* the gas-phase dissociation GeCl(NH2)3⁻ → GeCl(NH2)2⁻ + NH2: ωB97M-V//ωB97X-D3(BJ) (remark: not checked against measurements) dissociation energy at 0 K 1.29 eV
* gas-phase reaction LuBr3⁻ → LuBr2 + Br⁻: ωB97M-V//ωB97X-D3(BJ) (remark: not checked against measurements) dissociation energy at 0 K 2.83 eV